formula	case	theory	remark	result
reduced-density amorphous InGaZnO4 (ρ = 5.53 g cm⁻³)	O atom (neighbours Ga at 1.85 Å (which has 3 O), Zn at 1.94 Å (4 O), In at 2.12 Å (6 O); 2.89 Å from the defect) at an O vacancy (charge 0; the missing O was bonded to 1 In, 1 Ga and 1 Zn; nearest metals Ga at 1.6 Å, In at 1.8 Å, Zn at 1.9 Å, Zn at 3.1 Å and Zn at 3.1 Å)	r²SCAN ΔSCF	not checked against measurements; a learned potential made the glass; includes a lasting rearrangement of the glass	O 1s core-level binding energy shift relative to the O average in the defect-free film -0.38 eV
gaseous GeMe2(NH2)2⁺	doublet, cation of: diaminodimethylgermane	ωB97X-D3(BJ)	-	center–ligand internuclear distance R(Ge–C) 1.912 angstrom; center–ligand internuclear distance R(Ge–N) 1.877 angstrom; C-Ge-C bond angle 124 °; angle C-Ge-N 110 °; N-Ge-N bond angle 84 °